crystal & space group & theory & result \\
\hline
ZnZr8N4 & I4/m & r2SCAN+rVV10 & equilibrium crystal shape (ECS) elongation 1.07; flatness of the equilibrium crystal habit 1; area fraction of the dominant facet family in the Wulff shape 40.1 %; weighted surface energy γ̄ (Wulff shape) 2.07 J m-2; formation energy at a particle size of 5 nm -1.034 eV atom⁻¹; particle sphericity from the Wulff construction 0.95 \\
Pt3Ge2 & Pnma & DFT (r2SCAN) & equilibrium crystal shape (ECS) elongation 1.15; flatness of the equilibrium crystal habit 1.27; area fraction of the dominant facet family in the Wulff shape 22.9 %; weighted surface energy γ̄ (Wulff shape) 1.21 J m-2; formation energy at a particle size of 5 nm -0.283 eV atom⁻¹; particle sphericity from the Wulff construction 0.93 \\
CdTi2 & I4/mmm & DFT (r2SCAN) & equilibrium crystal shape (ECS) elongation 1; flatness of the equilibrium crystal habit 1.14; area fraction of the dominant facet family in the Wulff shape 41 %; weighted surface energy γ̄ (Wulff shape) 1.766 J m-2; formation energy at a particle size of 5 nm 0.167 eV atom⁻¹; particle sphericity from the Wulff construction 0.95 \\
MnP-type NiSi & Pnma & DFT (r2SCAN) & equilibrium crystal shape (ECS) elongation 1.08; flatness of the equilibrium crystal habit 1.08; area fraction of the dominant facet family in the Wulff shape 24.9 %; weighted surface energy γ̄ (Wulff shape) 1.85 J m-2; formation energy at a particle size of 5 nm -0.303 eV atom⁻¹; particle sphericity from the Wulff construction 0.96 \\
Sc39N34 & P-3m1 & DFT (r2SCAN) & equilibrium crystal shape (ECS) elongation 1; flatness of the equilibrium crystal habit 1.634; weighted surface energy γ̄ (Wulff shape) 2.08 J m-2; formation energy at a particle size of 5 nm -1.792 eV atom⁻¹ \\
Zr2Si & I4/mcm & DFT (r2SCAN) & equilibrium crystal shape (ECS) elongation 1; flatness of the equilibrium crystal habit 1.056; weighted surface energy γ̄ (Wulff shape) 2.10 J m-2; formation energy at a particle size of 5 nm -0.509 eV atom⁻¹; particle sphericity from the Wulff construction 0.96 \\
TaNpO4 & P2/c & DFT (r2SCAN) & equilibrium crystal shape (ECS) elongation 1.46; flatness of the equilibrium crystal habit 1.08; area fraction of the dominant facet family in the Wulff shape 45 %; weighted surface energy γ̄ (Wulff shape) 0.946 J m-2; formation energy at a particle size of 5 nm -3.262 eV atom⁻¹; particle sphericity from the Wulff construction 0.88 \\
β-V2Zn2O7 & - & DFT (r2SCAN) & equilibrium crystal shape (ECS) elongation 1.25; flatness of the equilibrium crystal habit 1.07; area fraction of the dominant facet family in the Wulff shape 41 %; weighted surface energy γ̄ (Wulff shape) 0.529 J m-2; formation energy at a particle size of 5 nm -2.168 eV atom⁻¹; particle sphericity from the Wulff construction 0.89 \\